Calculated properties

compound  symmetry  system  theory  remark  result
face-centered cubic gold  -  -  WC  -  electronic density of states near the Fermi level (within about 0.2 eV) 0.291 states/eV per atom; average band velocity magnitude at EF 13.22 10⁵ m/s
Nb₆MoCo  Pmmm  -  AM05  -  electronic density of states near the Fermi level (within about 0.2 eV) 0.791 states/eV per atom
Ti₃Co₅  P4/mmm  -  r2SCAN meta-GGA  -  electronic density of states near the Fermi level (within about 0.2 eV) 0.626 states/eV per atom; spin polarisation in the vicinity of the Fermi level -3.79 %; G_VRH 93.50 GPa; Young's modulus (Voigt–Reuss–Hill average) 235.9 GPa; elastic stiffness coefficient c11 270.6 GPa; elastic stiffness coefficient c12 120.8 GPa
TiNi7  P-6m2  on the lattice of VNi7  mBEEF  doubtful  electronic density of states near the Fermi level (within about 0.2 eV) 0.951 states/eV per atom; spin polarisation in the vicinity of the Fermi level -64.87 %
TiCuGa₂  Cmcm  -  DFT-LDA  -  electronic density of states near the Fermi level (within about 0.2 eV) 0.674 states/eV per atom
Ti₂PtCuAl₂  P6̄m2  ε_[11̄00] = -2.4%, uniaxial  r²SCAN+SOC  -  electronic density of states near the Fermi level (within about 0.2 eV) 0.858 states/eV per atom; strain energy 5.645 meV per atom; stress along the uniaxial loading direction (positive for tension) -5.052 GPa
ordered CoAl₀.₇₅Ga₀.₂₅  P4/mmm  P = 10 GPa  AM05  -  electronic density of states near the Fermi level (within about 0.2 eV) 0.472 states/eV per atom
MnCuZn₆  P4/mmm  -  DFT (PBEsol)  -  electronic density of states near the Fermi level (within about 0.2 eV) 0.355 states/eV per atom; spin polarisation in the vicinity of the Fermi level -25.97 %; largest local spin magnetic moment μ_spin 2.962 Bohr magnetons
Nb₃In  P4/mmm  -  DFT (PBEsol)  -  electronic density of states near the Fermi level (within about 0.2 eV) 0.631 states/eV per atom; G_VRH 61.56 GPa; Young's modulus (Voigt–Reuss–Hill average) 163.1 GPa; elastic stiffness coefficient c11 235.7 GPa; elastic stiffness coefficient c12 133.0 GPa; elastic stiffness coefficient c13 118.3 GPa
Sr2MoRhO6  R-3  -  mBEEF  -  electronic density of states near the Fermi level (within about 0.2 eV) 0.398 states/eV per atom
V₃Co₇  C2/m  biaxial ε∥ = +0.5%, (100) plane  SCAN+rVV10  -  electronic density of states near the Fermi level (within about 0.2 eV) 0.832 states/eV per atom
Hf₅Mn₄Co  P4/mmm  -  DFT (PBEsol)  -  electronic density of states near the Fermi level (within about 0.2 eV) 1.000 states/eV per atom; spin polarisation in the vicinity of the Fermi level -46.99 %; largest local spin magnetic moment μ_spin 0.884 Bohr magnetons